DFT results

Within r2SCAN, LiAgAl2Te4 in I-4 is found to have a bulk modulus of 38 GPa.

Within r2SCANh, Na2CuTiO4 in P-1 is found to have a mean atomic volume of 10.5 Å³/atom.

orthorhombic CdSb₂ in Pna2₁ was studied in r2SCAN+rVV10, where its mean atomic volume equals 35.3 Å³/atom.

tetragonal YZr₂N₃ in P4/nmm was studied in r2SCAN, where its ρ equals 6.74 g/cm³, its formation energy with respect to competing phases equals 50 meV/atom, its cohesion energy equals 6.89 eV per atom and its DOS at the Fermi level equals 0.25 per eV per atom.